Computed values

## amorphous In-Ga oxide (In:Ga = 1:5), O atom (bonded to 3 Ga at 1.86 to 1.93 Å), defect-free, quenched sample 3
r2SCAN with semicore states results
remark: such values missed their lab check; a learned potential made the glass
¹⁷O quadrupole coupling constant (C_Q): 6.22 MHz

## Mn on the Al site at the coincidence interface between IrAl(110) and Ta-terminated TaN(0001) in the WC structure, one solute atom per 1.14 nm², matched at 9:16 surface cells, rotated by 5.9°, TaN strained by -0.4% and -4.2%
DFT (r2SCAN) results
remark: not checked against measurements; an idealized interface, with no sites tried inside the TaN; the host has moments that may be an artifact; the conductor would break within itself first
energy change on moving a substitutional solute atom from bulk IrAl to the TaN fracture surface: 2.96 eV

## zincblende gallium arsenide, defect pair of a N-for-As substitution and a Se-for-As substitution, charge 0, spin 1/2, about Cs symmetry, nucleus: Ga with 1 N at 2.06 Å and 3 As at 2.50 to 2.52 Å, 3.36 Å from the atom with the most spin, mean of 2 alike
hybrid DFT (HSE06) results
remark: this charge is never the stable one; the cell is far too small for this state; the isotropic part lacks core polarization
⁶⁹Ga isotropic hyperfine coupling: 478 MHz
b(⁶⁹Ga) (axial hf term, A∥ = a + 2b): 3.71 MHz

## tetragonal STO (I4/mcm), Mn-for-Ti substitution, charge 0, spin 3/2, about C1 symmetry, nucleus: Mn with 6 O at 1.86 to 1.96 Å, part of the defect and with the most spin
hybrid DFT (HSE06) results
remark: transition-metal guests' couplings missed their lab check; some of the distortion may be the host's own; its structure isn't quite that of the measured centre; the orbital term is left out, and may be large
smallest-magnitude principal value of the ⁵⁵Mn hyperfine tensor: -125 MHz
⁵⁵Mn principal hyperfine coupling constant of intermediate magnitude: -127 MHz
⁵⁵Mn hyperfine matrix eigenvalue with the largest absolute value: -128 MHz
core-polarization contribution to the ⁵⁵Mn isotropic hyperfine constant: -248 MHz